First-principles data

According to Boltzmann equation in r2SCAN, WO3 (Pbcm, no. 57) has a coherence fraction κC/(κP + κC) at 300 K from r2SCAN BTE calculations of 12.00 %, a κph anisotropy ratio (max/min, 300 K, r2SCAN-BTE) of 1.68, a lattice contribution to the thermal conductivity along the least conducting axis at 300 K, calculated by solving the BTE with the r²SCAN functional of 5.41 W m-1 K-1, a mean ratio of phonon line width to phonon frequency at 300 K (DFT-BTE, r2SCAN) of 1.80 % and a lattice thermal conductivity (κxx + κyy + κzz)/3 at 300 K (r2SCAN, BTE) of 6.99 W m-1 K-1.
According to Boltzmann equation in r2SCAN, rock-salt InN (Fm-3m) has a coherence fraction κC/(κP + κC) at 300 K from r2SCAN BTE calculations of 1.94 %, a κph anisotropy ratio (max/min, 300 K, r2SCAN-BTE) of 1.00, a lattice contribution to the thermal conductivity along the least conducting axis at 300 K, calculated by solving the BTE with the r²SCAN functional of 14.48 W m-1 K-1, a mean ratio of phonon line width to phonon frequency at 300 K (DFT-BTE, r2SCAN) of 4.61 % and a lattice thermal conductivity (κxx + κyy + κzz)/3 at 300 K (r2SCAN, BTE) of 14.48 W m-1 K-1. As measured, InN (P63mc) has a thermal conductivity of 1.2 W/(cm K), or 120 W/(m K).